AsCuGa₂S₂ (#119) by hybrid DFT (HSE06) -> calculated Eg (direct) 1.17 eV